amorphous Ga-Zn oxide (Ga:Zn = 2:1), O atom (neighbours Ga at 1.86 Å (which has 4 O), Ga at 1.90 Å (5 O), Ga at 2.04 Å (5 O); 3.81 Å from the defect) at an O vacancy (charge 0; the missing O was bonded to 3 Ga; nearest metals Ga at 1.4 Å, Ga at 1.6 Å, Ga at 2.3 Å, Zn at 3.2 Å and Ga at 3.3 Å), 1 eV broadening, energy scale calibrated to ZnO's measured peak
functional: r²SCAN with half a core hole
remark: not checked against measurements; a learned potential made the glass
O K-edge XAS peak cross-section (1st of 4 peaks): 1.07 Mb
absolute height of the 2nd of 4 peaks in the oxygen K-edge absorption spectrum: 1.02 Mb
σ_peak (O K-edge XAS, peak 3 of 4): 0.91 Mb
O K-edge NEXAFS peak height (absolute cross section, 4th of 4 peaks): 0.46 Mb

amorphous-phase In₂O₃, O atom (neighbours In at 2.05 Å (which has 6 O), In at 2.14 Å (6 O), In at 2.24 Å (7 O), In at 2.57 Å (6 O)), pristine structure from quench run 6, 1 eV line broadening, absolute energy scale set by the measured peak of ZnO
functional: LAK with a full core hole on r²SCAN geometries
remark: not checked against measurements; a learned potential made the glass
O K-edge XAS peak cross-section (1st of 2 peaks): 1.08 Mb
absolute height of the 2nd of 2 peaks in the oxygen K-edge absorption spectrum: 0.79 Mb

amorphous 2:1:2 indium-gallium-zinc oxide, O atom (neighbours Ga at 1.84 Å (which has 4 O), Zn at 1.87 Å (3 O), Zn at 1.91 Å (4 O); 3.33 Å from the defect) at an O vacancy (charge 0; the missing O was bonded to 2 In and 1 Zn; nearest metals In at 1.9 Å, Zn at 2.3 Å, Zn at 2.6 Å, In at 2.7 Å and Zn at 3.2 Å), 1 eV broadening applied, energy calibrant: measured ZnO peak
functional: r²SCAN with a full core hole
remark: not checked against measurements; a learned potential made the glass; it may ionize in a larger cell
O K-edge XAS peak cross-section (1st of 5 peaks): 0.84 Mb
absolute height of the 2nd of 5 peaks in the oxygen K-edge absorption spectrum: 0.80 Mb
σ_peak (O K-edge XAS, peak 3 of 5): 0.87 Mb
O K-edge NEXAFS peak height (absolute cross section, 4th of 5 peaks): 0.63 Mb
O K-edge NEXAFS peak height (absolute cross section, 5th of 5 peaks): 0.46 Mb

amorphous Ga-Zn oxide (Ga:Zn = 1:1), O atom (of a hydroxyl; neighbours Ga at 1.90 Å (which has 4 O), Zn at 2.14 Å (4 O), Zn at 2.33 Å (4 O); H at 0.989 Å; 0.99 Å from the defect) at interstitial H (charge +1; as a hydroxyl; nearest metals Ga at 2.4 Å, Ga at 2.6 Å, Zn at 2.6 Å, Zn at 2.6 Å and Zn at 2.6 Å), 1 eV broadening, energy scale calibrated to ZnO's measured peak
functional: r²SCAN with half a core hole
remark: not checked against measurements; a learned potential made the glass; includes a lasting rearrangement of the glass
O K-edge peak absorption cross section (single peak): 1.50 Mb

InGaZnO₄ (amorphous, quench rate = 270 K/ps), O atom (neighbours Ga at 1.82 Å (which has 4 O), Ga at 1.86 Å (4 O), Zn at 1.98 Å (5 O); 3.28 Å from the defect) at an O vacancy (charge 0; the missing O was bonded to 2 In and 2 Zn; nearest metals In at 1.4 Å, Zn at 2.0 Å, Zn at 2.0 Å, Zn at 3.3 Å and Ga at 3.3 Å), 1 eV broadening applied, energy calibrant: measured ZnO peak
functional: LAK with a full core hole on r²SCAN geometries
remark: not checked against measurements; a learned potential made the glass; the structure isn't a minimum in HSE06; includes a lasting rearrangement of the glass
O K-edge XAS peak cross-section (1st of 2 peaks): 1.15 Mb
absolute height of the 2nd of 2 peaks in the oxygen K-edge absorption spectrum: 0.97 Mb

amorphous InGaO_x (In/Ga = 1/5), O atom (neighbours Ga at 1.81 Å (which has 4 O), Ga at 1.84 Å (4 O), Ga at 2.06 Å (6 O)), pristine structure from quench run 3, 1 eV line broadening, absolute energy scale set by the measured peak of ZnO
functional: LAK with a full core hole on r²SCAN geometries
remark: not checked against measurements; a learned potential made the glass
O K-edge XAS peak cross-section (1st of 2 peaks): 1.20 Mb
absolute height of the 2nd of 2 peaks in the oxygen K-edge absorption spectrum: 0.78 Mb

amorphous 1:1:2 indium-gallium-zinc oxide, O atom (of a hydroxyl; neighbours Zn at 2.03 Å (which has 4 O), Zn at 2.11 Å (5 O), In at 2.18 Å (6 O); H at 0.983 Å; 0.98 Å from the defect) at interstitial H (charge +1; as a hydroxyl; nearest metals In at 2.5 Å, Zn at 2.5 Å, Zn at 2.5 Å, Ga at 2.9 Å and In at 3.2 Å), 1 eV broadening applied, energy calibrant: measured ZnO peak
functional: r²SCAN with half a core hole
remark: not checked against measurements; a learned potential made the glass
O K-edge XAS peak cross-section (1st of 2 peaks): 1.00 Mb
absolute height of the 2nd of 2 peaks in the oxygen K-edge absorption spectrum: 1.30 Mb

amorphous GaZnO_x (Ga/Zn = 1/2), O atom (neighbours Zn at 1.83 Å (which has 3 O), Zn at 1.90 Å (4 O), Zn at 1.98 Å (4 O); 2.98 Å from the defect) at an O vacancy (charge +2; the missing O was bonded to 4 Zn; nearest metals Zn at 1.9 Å, Zn at 2.1 Å, Zn at 2.4 Å, Zn at 3.0 Å and Zn at 3.3 Å), 1 eV broadening applied, energy calibrant: measured ZnO peak
functional: r²SCAN with half a core hole
remark: not checked against measurements; a learned potential made the glass
O K-edge XAS peak cross-section (1st of 4 peaks): 0.99 Mb
absolute height of the 2nd of 4 peaks in the oxygen K-edge absorption spectrum: 0.91 Mb
σ_peak (O K-edge XAS, peak 3 of 4): 0.76 Mb
O K-edge NEXAFS peak height (absolute cross section, 4th of 4 peaks): 0.56 Mb

amorphous InZnO_x (In/Zn = 1/5), O atom (of a hydroxyl; neighbours Zn at 2.00 Å (which has 5 O), Zn at 2.00 Å (4 O), Zn at 2.02 Å (4 O); H at 1.022 Å; 1.02 Å from the defect) at interstitial H (charge +1; as a hydroxyl; nearest metals Zn at 2.4 Å, Zn at 2.4 Å, Zn at 2.4 Å, Zn at 2.5 Å and Zn at 2.5 Å), 1 eV broadening applied, energy calibrant: measured ZnO peak
functional: r²SCAN with a full core hole
remark: not checked against measurements; a learned potential made the glass
O K-edge peak absorption cross section (single peak): 1.44 Mb

amorphous In-Ga-Zn oxide (In:Ga:Zn = 2:1:3), O atom (of a hydroxyl; neighbours In at 2.16 Å (which has 6 O), In at 2.20 Å (6 O), In at 2.36 Å (6 O); H at 0.975 Å; 0.98 Å from the defect) at interstitial H (charge +1; as a hydroxyl; nearest metals In at 2.5 Å, Zn at 2.6 Å, In at 2.6 Å, Zn at 2.7 Å and Zn at 2.8 Å), 1 eV broadening, energy scale calibrated to ZnO's measured peak
functional: r²SCAN with half a core hole
remark: not checked against measurements; a learned potential made the glass
O K-edge XAS peak cross-section (1st of 3 peaks): 0.90 Mb
absolute height of the 2nd of 3 peaks in the oxygen K-edge absorption spectrum: 0.97 Mb
σ_peak (O K-edge XAS, peak 3 of 3): 1.11 Mb

amorphous 5:1:3 indium-gallium-zinc oxide, O atom (neighbours Zn at 2.08 Å (which has 4 O), In at 2.17 Å (6 O), In at 2.18 Å (6 O), In at 2.29 Å (5 O)), pristine structure from quench run 5, 1 eV line broadening, absolute energy scale set by the measured peak of ZnO
functional: r²SCAN with half a core hole
remark: not checked against measurements; a learned potential made the glass
O K-edge XAS peak cross-section (1st of 4 peaks): 1.09 Mb
absolute height of the 2nd of 4 peaks in the oxygen K-edge absorption spectrum: 0.91 Mb
σ_peak (O K-edge XAS, peak 3 of 4): 0.69 Mb
O K-edge NEXAFS peak height (absolute cross section, 4th of 4 peaks): 0.51 Mb

amorphous InGaO_x (In/Ga = 1/2), O atom (neighbours Ga at 1.84 Å (which has 4 O), Ga at 1.84 Å (4 O), In at 2.14 Å (7 O)), pristine structure from quench run 3, 1 eV line broadening, absolute energy scale set by the measured peak of ZnO
functional: r²SCAN with a full core hole
remark: not checked against measurements; a learned potential made the glass
O K-edge XAS peak cross-section (1st of 3 peaks): 1.10 Mb
absolute height of the 2nd of 3 peaks in the oxygen K-edge absorption spectrum: 1.01 Mb
σ_peak (O K-edge XAS, peak 3 of 3): 0.41 Mb

amorphous GaZnO_x (Ga/Zn = 1/5), O atom (neighbours Ga at 1.93 Å (which has 4 O), Zn at 1.99 Å (4 O), Zn at 2.06 Å (5 O), Zn at 2.16 Å (4 O)), pristine structure from quench run 6, 1 eV line broadening, absolute energy scale set by the measured peak of ZnO
functional: LAK with a full core hole on r²SCAN geometries
remark: not checked against measurements; a learned potential made the glass
O K-edge peak absorption cross section (single peak): 1.47 Mb

amorphous InZnO_x (In/Zn = 1/1), O atom (neighbours Zn at 1.92 Å (which has 4 O), Zn at 2.01 Å (4 O), In at 2.22 Å (5 O), In at 2.27 Å (6 O)), pristine structure from quench run 7, 1 eV line broadening, absolute energy scale set by the measured peak of ZnO
functional: r²SCAN with a full core hole
remark: not checked against measurements; a learned potential made the glass
O K-edge XAS peak cross-section (1st of 3 peaks): 0.85 Mb
absolute height of the 2nd of 3 peaks in the oxygen K-edge absorption spectrum: 1.01 Mb
σ_peak (O K-edge XAS, peak 3 of 3): 0.53 Mb

amorphous 3:2:1 indium-gallium-zinc oxide, O atom (neighbours Ga at 1.81 Å (which has 4 O), In at 2.10 Å (5 O), In at 2.18 Å (5 O), In at 2.61 Å (6 O)), pristine structure from quench run 1, 1 eV line broadening, absolute energy scale set by the measured peak of ZnO
functional: LAK with a full core hole on r²SCAN geometries
remark: not checked against measurements; a learned potential made the glass
O K-edge XAS peak cross-section (1st of 4 peaks): 1.21 Mb
absolute height of the 2nd of 4 peaks in the oxygen K-edge absorption spectrum: 0.72 Mb
σ_peak (O K-edge XAS, peak 3 of 4): 0.56 Mb
O K-edge NEXAFS peak height (absolute cross section, 4th of 4 peaks): 0.48 Mb

amorphous 4:1:1 indium-gallium-zinc oxide, O atom (neighbours Zn at 2.02 Å (which has 4 O), In at 2.16 Å (5 O), In at 2.16 Å (6 O), In at 2.39 Å (7 O)), pristine structure from quench run 6, 1 eV line broadening, absolute energy scale set by the measured peak of ZnO
functional: r²SCAN with a full core hole
remark: not checked against measurements; a learned potential made the glass
O K-edge XAS peak cross-section (1st of 2 peaks): 1.01 Mb
absolute height of the 2nd of 2 peaks in the oxygen K-edge absorption spectrum: 0.97 Mb

amorphous InZnO_x (In/Zn = 1/2), O atom (neighbours Zn at 1.99 Å (which has 4 O), In at 2.09 Å (6 O), In at 2.11 Å (5 O), In at 2.43 Å (6 O)), pristine structure from quench run 7, 1 eV line broadening, absolute energy scale set by the measured peak of ZnO
functional: LAK with a full core hole on r²SCAN geometries
remark: not checked against measurements; a learned potential made the glass
O K-edge XAS peak cross-section (1st of 3 peaks): 0.74 Mb
absolute height of the 2nd of 3 peaks in the oxygen K-edge absorption spectrum: 0.91 Mb
σ_peak (O K-edge XAS, peak 3 of 3): 0.40 Mb

amorphous In-Ga-Zn oxide (In:Ga:Zn = 2:1:1), O atom (neighbours Ga at 1.97 Å (which has 4 O), Ga at 1.99 Å (4 O), Zn at 2.11 Å (4 O), In at 2.30 Å (6 O); 2.21 Å from the defect) at an O vacancy (charge +2; the missing O was bonded to 1 In, 1 Ga and 1 Zn; nearest metals Ga at 2.1 Å, Zn at 2.1 Å, In at 2.3 Å, In at 3.7 Å and In at 3.8 Å), 1 eV broadening, energy scale calibrated to ZnO's measured peak
functional: LAK with a full core hole on r²SCAN geometries
remark: not checked against measurements; a learned potential made the glass
O K-edge XAS peak cross-section (1st of 3 peaks): 1.44 Mb
absolute height of the 2nd of 3 peaks in the oxygen K-edge absorption spectrum: 0.55 Mb
σ_peak (O K-edge XAS, peak 3 of 3): 0.47 Mb

amorphous 1:2:1 indium-gallium-zinc oxide, O atom (neighbours Ga at 1.83 Å (which has 4 O), Ga at 1.86 Å (4 O), In at 2.14 Å (6 O)), pristine structure from quench run 6, 1 eV line broadening, absolute energy scale set by the measured peak of ZnO
functional: LAK with a full core hole on r²SCAN geometries
remark: not checked against measurements; a learned potential made the glass
O K-edge XAS peak cross-section (1st of 2 peaks): 0.96 Mb
absolute height of the 2nd of 2 peaks in the oxygen K-edge absorption spectrum: 0.84 Mb

amorphous InZnO_x (In/Zn = 5/1), O atom (neighbours In at 2.10 Å (which has 5 O), In at 2.16 Å (6 O), In at 2.23 Å (6 O), In at 2.38 Å (6 O)), 1 eV broadening applied, energies calibrated with the experimental ZnO peak, for defect-free quenched realization 7 after reorganising to a lower-energy structure
functional: r²SCAN with half a core hole
remark: not checked against measurements; a learned potential made the glass
O K-edge XAS peak cross-section (1st of 3 peaks): 1.03 Mb
absolute height of the 2nd of 3 peaks in the oxygen K-edge absorption spectrum: 1.09 Mb
σ_peak (O K-edge XAS, peak 3 of 3): 0.67 Mb

amorphous 2:2:1 indium-gallium-zinc oxide, O atom (neighbours Ga at 1.86 Å (which has 4 O), In at 2.10 Å (5 O), In at 2.13 Å (6 O)), pristine structure from quench run 5, 1 eV line broadening, absolute energy scale set by the measured peak of ZnO
functional: r²SCAN with half a core hole
remark: not checked against measurements; a learned potential made the glass
O K-edge XAS peak cross-section (1st of 3 peaks): 0.87 Mb
absolute height of the 2nd of 3 peaks in the oxygen K-edge absorption spectrum: 0.96 Mb
σ_peak (O K-edge XAS, peak 3 of 3): 0.54 Mb

amorphous 2:3:1 indium-gallium-zinc oxide, O atom (neighbours Ga at 1.87 Å (which has 4 O), Zn at 1.89 Å (4 O), In at 2.15 Å (6 O), In at 2.20 Å (6 O); 3.97 Å from the defect) at an O vacancy (charge 0; the missing O was bonded to 1 In and 2 Ga; nearest metals In at 1.3 Å, Ga at 1.8 Å, Ga at 2.4 Å, In at 3.3 Å and Zn at 3.5 Å), 1 eV broadening applied, energy calibrant: measured ZnO peak
functional: r²SCAN with half a core hole
remark: not checked against measurements; a learned potential made the glass
O K-edge XAS peak cross-section (1st of 2 peaks): 1.03 Mb
absolute height of the 2nd of 2 peaks in the oxygen K-edge absorption spectrum: 0.97 Mb

amorphous InGaO_x (In/Ga = 1/1), O atom (neighbours In at 2.05 Å (which has 4 O), In at 2.16 Å (5 O), In at 2.31 Å (6 O), In at 2.35 Å (6 O); 2.18 Å from the defect) at an O vacancy (charge +2; the missing O was bonded to 3 In and 1 Ga; nearest metals In at 2.4 Å, In at 2.4 Å, Ga at 2.5 Å, In at 2.6 Å and Ga at 3.1 Å), 1 eV broadening applied, energy calibrant: measured ZnO peak
functional: r²SCAN with half a core hole
remark: not checked against measurements; a learned potential made the glass; includes a lasting rearrangement of the glass
O K-edge XAS peak cross-section (1st of 3 peaks): 1.27 Mb
absolute height of the 2nd of 3 peaks in the oxygen K-edge absorption spectrum: 0.76 Mb
σ_peak (O K-edge XAS, peak 3 of 3): 0.63 Mb

amorphous InZnO_x (In/Zn = 1/3), O atom (neighbours Zn at 1.92 Å (which has 4 O), Zn at 1.95 Å (3 O), Zn at 1.98 Å (4 O), Zn at 2.05 Å (4 O); 2.71 Å from the defect) at an O vacancy (charge 0; the missing O was bonded to 1 In and 3 Zn; nearest metals Zn at 1.5 Å, Zn at 1.5 Å, In at 2.1 Å, Zn at 2.5 Å and Zn at 3.0 Å), 1 eV broadening applied, energy calibrant: measured ZnO peak
functional: r²SCAN with a full core hole
remark: not checked against measurements; a learned potential made the glass; it may ionize in a larger cell
O K-edge XAS peak cross-section (1st of 2 peaks): 0.95 Mb
absolute height of the 2nd of 2 peaks in the oxygen K-edge absorption spectrum: 0.93 Mb